First-principles data

r²SCAN+rVV10 run on perite BiPbO2Cl finished: net spin moment = 0.0 Bohr magnetons per atom
r²SCAN, from the optical spectrum run on intermetallic Li2IrPt [#44], wavelength: 633, thickness: 10 finished: ħω_p (Drude) = 6.32 eV
GGA-PBEsol run on LiLaTi2O6 (lithium lanthanum titanium oxide) [#146] finished: net spin moment = 0.0 Bohr magnetons per atom
DFT-LDA run on cesium hexabromotungstate(IV) [#225] finished: attenuation length at a wavelength of 30.4 nm from time-dependent DFT = 57.6 nm, attenuation length at a wavelength of 58.4 nm from time-dependent DFT = 12.9 nm, TD-DFT reflectivity R at λ = 30.4 nm = 0.36 %, TD-DFT reflectivity R at λ = 58.4 nm = 8.9 %, attenuation length at λ = 30.4 nm normalized to its value at λ = 58.4 nm = 4.5
GGA-PBEsol run on K2MoS2 [R-3] finished: theoretical density = 3.27 g/cc
r²SCAN run on Rh3In2S2 (rhodium indium sulfide) [#166] finished: current spin polarization (I_maj − I_min)/(I_maj + I_min) = 0.0 %
at 0 K, r²SCAN+rVV10 run on NaSbP2Se6 [P21] finished: max. clamped EO coefficient rij = 24.94 pm/V, constant-strain EO figure of merit n³r in the most favorable direction = 574.9 pm/V, max. n³r^S/ε (ε parallel to the field) = 35.47 pm/V
r²SCAN run on L21 FeCo2Si finished: theoretical density = 7.63 g/cc, decomposition energy (negative if stable) = -54 meV per atom, cohesive energy = 5.11 eV atom⁻¹, DOS(EF) = 0.17 per eV per atom